Computed values

[r2SCAN] strontium nickel gallium silicide (Sr2Ni4Ga3Si) (space group P-4m2): shear modulus μ = 29.1 GPa, modulus of elasticity in tension = 78.4 GPa, Poisson ratio = 0.35, ρ = 6.22 g cm⁻³, bulk modulus (K) = 85.3 GPa, universal elastic anisotropy index = 1.7
[r2SCAN] terbium rhodium boride (TbRh3B2) (space group P6/mmm): shear modulus μ = 114 GPa, modulus of elasticity in tension = 292 GPa, Poisson ratio = 0.28, ρ = 10.4 g cm⁻³, bulk modulus (K) = 226 GPa, universal elastic anisotropy index = 0.26